formula, space group, functional, bulk modulus [GPa]
trigonal Ba₂SrFe₂SnO₉, P3̄m1, PBEsol, 153
monoclinic CdSnAsSb, Cm, PET-OMat-S (machine-learned potential), 37
rhombohedral Sr₃Zn₃SiGe₂, R32, PET-OMat-S (machine-learned potential), 45
monoclinic PtPd₄Bi, C2/m, PET-MAD-S 1.6 (machine-learned potential), 150
trigonal Co₅Pt₃Ni₆, P3m1, PET-OMat-S (machine-learned potential), 205
BaRhO6I, P312, SevenNet-l3i5 (machine-learned potential), 88
LaScV2O8, I-4m2, HSE06, 129
cubic NiCuTe, F4̄3m, PBEsol, 120
CdZn4S2Te3, R3m, PBEsol, 56
orthorhombic HfTiV₂O₈, Cmmm, PBEsol, 232
La5As4Bi, I4/mmm, PET-OMat-S (machine-learned potential), 60
monoclinic Ba₄Cd₂AsP₃, Cm, PET-OMat-S (machine-learned potential), 39
LaNi2Pt2Ga6, Amm2, r2SCAN, 134
trigonal Zr₆N₆TeS₂, P3̄1m, PBEsol, 160
IrGaGe2, Cmcm, MACE-MPA-0 (machine-learned potential), 125
tetragonal W₂SO₅, P4mm, r2SCAN, 54